First-principles data

solid Al(NMe3)H3, hypothetical R3m molecular crystal with the packing of its Ga counterpart, primitive cell with Z = 1
functional: rev-vdW-DF2
remark: this method missed its lab check on differences between like compounds; the crystal has an imaginary mode
zero-point contribution to ΔH_sub: -1.7 kJ/mol

beta-Si3N4 (space group P63/m), interstitial Zn, in the growth that favours it most, with chemical potentials relative to the elements of 0 eV for Zn
functional: r2SCAN with HSE06 band edges
remark: a lower state may be missing; not checked against measurements
formation energy E_f of the defect with charge +2 for a Fermi level at the top of the valence band: -1.30 eV
formation energy E_f of the defect with charge +1 for a Fermi level at the top of the valence band: 1.16 eV
formation energy E_f of the defect with charge 0 for a Fermi level at the top of the valence band: 4.20 eV
formation energy E_f of the defect with charge -1 for a Fermi level at the top of the valence band: 9.77 eV
formation energy E_f of the defect with charge -2 for a Fermi level at the top of the valence band: 14.68 eV
formation energy E_f of the defect with charge -3 for a Fermi level at the top of the valence band: 20.58 eV

pair of neutral Cl and Pb atoms in vacuum, lowest-energy electronic solution found, head-on encounter, energy as ECM
functional: scalar-relativistic MP2
remark: not checked against measurements; lacks spin-orbit coupling, which matters here
r_min at 1 eV: 1.861 Å
r_min at 3 eV: 1.790 Å
r_min at 10 eV: 1.633 Å
r_min at 30 eV: 1.415 Å
r_min at 100 eV: 1.124 Å

an adlayer of CO on Al/Rh-terminated RhAl(110), 1.01 nm² cell
functional: RPBE//rev-vdW-DF2
remark: not checked against measurements; a forced packing, past saturation
average E_ads at 12.9 adsorbates/nm², negative for exothermic adsorption: -0.42 eV
average E_ads at 13.8 adsorbates/nm², negative for exothermic adsorption: -0.25 eV
average E_ads at 15.8 adsorbates/nm², negative for exothermic adsorption: 0.02 eV